Computed values

Within r²SCAN with semicore states, an O atom (bonded to 1 In and 3 Zn at 1.99 to 2.12 Å) in indium zinc oxide (amorphous, 1 In per 5 Zn) (undefected host, quenched structure no. 1) (remark: such values missed their lab check; a learned potential made the glass) is found to have an electric quadrupole coupling constant C_Q of the O-17 nucleus of -3.65 MHz.

An O atom (bonded to 3 Ga; 2.85 Å from the defect) at an O vacancy holding two H (charge +2; as one H on metal and a hydroxyl; the missing O was bonded to 3 Ga; nearest metals Ga at 1.8 Å, Ga at 1.9 Å, Ga at 2.2 Å, Ga at 2.8 Å and Ga at 2.9 Å) in amorphous Ga₂O₃ was studied in LAK on r²SCAN geometries (remark: such values missed their lab check; a learned potential made the glass), where its electric quadrupole coupling constant C_Q of the O-17 nucleus equals 5.88 MHz.

An O atom (bonded to 2 Ga and 1 Zn at 1.84 to 1.90 Å) in amorphous indium gallium zinc oxide with an atomic ratio of In:Ga:Zn = 1:3:6 (undefected host, quenched structure no. 3) was studied in HSE06 on r²SCAN geometries (remark: such values missed their lab check; a learned potential made the glass), where its electric quadrupole coupling constant C_Q of the O-17 nucleus equals 5.71 MHz.

Within r2SCAN, an O atom (bonded to 3 Ga and 1 Zn at 1.85 to 2.18 Å) in amorphous phase of InGaZnO₄ (3 K/ps quench) (undefected host, quenched structure no. 8) (remark: such values missed their lab check; a learned potential made the glass) is found to have an electric quadrupole coupling constant C_Q of the O-17 nucleus of -2.40 MHz and an asymmetry parameter of the nuclear quadrupole interaction of 0.72.

Within r2SCAN, an O atom (bonded to 3 In at 2.03 to 2.07 Å) in indium gallium oxide (amorphous, 3 In per 1 Ga) (undefected host, quenched structure no. 3) (remark: such values missed their lab check; a learned potential made the glass) is found to have an electric quadrupole coupling constant C_Q of the O-17 nucleus of 5.74 MHz and an asymmetry parameter of the nuclear quadrupole interaction of 0.22.

Within LAK on r²SCAN geometries, an O atom (bonded to 2 In and 1 Ga; 2.95 Å from the defect) at an O vacancy (charge +2; the missing O was bonded to 4 In; nearest metals In at 2.0 Å, In at 2.3 Å, In at 2.4 Å, In at 2.4 Å and Ga at 3.3 Å) in amorphous In-Ga-Zn oxide (In:Ga:Zn = 3:1:2) (remark: such values missed their lab check; a learned potential made the glass; includes a lasting rearrangement of the glass) is found to have an electric quadrupole coupling constant C_Q of the O-17 nucleus of 5.81 MHz.

Within r2SCAN, an O atom (bonded to 2 In and 1 Ga at 1.81 to 2.28 Å) in amorphous indium gallium zinc oxide with an atomic ratio of In:Ga:Zn = 4:1:1 (undefected host, quenched structure no. 2) (remark: such values missed their lab check; a learned potential made the glass) is found to have an electric quadrupole coupling constant C_Q of the O-17 nucleus of 4.64 MHz and an asymmetry parameter of the nuclear quadrupole interaction of 0.49.

Within r2SCAN, an O atom (bonded to 4 In at 2.10 to 2.32 Å) (the lower in coupling of 2 such) in amorphous In₂O₃ (undefected host, quenched structure no. 3) (remark: such values missed their lab check; a learned potential made the glass) is found to have an electric quadrupole coupling constant C_Q of the O-17 nucleus of -2.50 MHz and an asymmetry parameter of the nuclear quadrupole interaction of 0.36.

Within LAK on r²SCAN geometries, an O atom (bonded to 1 Ga and 3 Zn; to 1 Ga and 2 Zn without the defect; 3.95 Å from the defect) at interstitial H (charge -1; as a hydroxyl; nearest metals Zn at 2.4 Å, Zn at 2.5 Å, Zn at 2.5 Å, Ga at 2.7 Å and In at 2.8 Å) in amorphous indium gallium zinc oxide with an atomic ratio of In:Ga:Zn = 5:1:6 (remark: such values missed their lab check; a learned potential made the glass; it may ionize in a larger cell; metals trap two of the electrons, and in HSE06 such forms are almost never as stable as charge +1; includes a lasting rearrangement of the glass; the sign means little, as η is near 1) is found to have an electric quadrupole coupling constant C_Q of the O-17 nucleus of -1.53 MHz.

Within r2SCAN, an O atom (bonded to 3 In and 1 Zn at 1.94 to 2.25 Å) in amorphous indium gallium zinc oxide with an atomic ratio of In:Ga:Zn = 1:3:2 (undefected host, quenched structure no. 3) (remark: such values missed their lab check; a learned potential made the glass) is found to have an electric quadrupole coupling constant C_Q of the O-17 nucleus of 1.84 MHz and an asymmetry parameter of the nuclear quadrupole interaction of 0.48.

An O atom (bonded to 2 In and 2 Zn at 1.95 to 2.23 Å) in amorphous In-Ga-Zn oxide (In:Ga:Zn = 2:1:2) (defect-free, quenched sample 3) was studied in HSE06 on r²SCAN geometries (remark: such values missed their lab check; a learned potential made the glass), where its electric quadrupole coupling constant C_Q of the O-17 nucleus equals 2.05 MHz.

An O atom (bonded to 1 Ga and 2 Zn at 1.80 to 1.93 Å) (the 2nd highest in coupling of 3 such) in amorphous Ga-Zn oxide (Ga:Zn = 2:1) (defect-free, quenched sample 2) was studied in r²SCAN with semicore states (remark: such values missed their lab check; a learned potential made the glass), where its electric quadrupole coupling constant C_Q of the O-17 nucleus equals 5.59 MHz.